With DD-RSH-CAM, we obtain for Mn incorporated on the B sublattice in BN (space group F-43m, #216) (1 in 27) (remark: doubtful: differences from other cells or methods may come from unequal k-meshes, smearings or other settings) a largest spin moment on one atom of 3.841 μB.

With r²SCAN, we obtain for Co incorporated on the Ti sublattice in A15 Ti3Ir (1 in 24) a density of states within about 0.4 eV of the Fermi level of 1.156 states/eV per atom.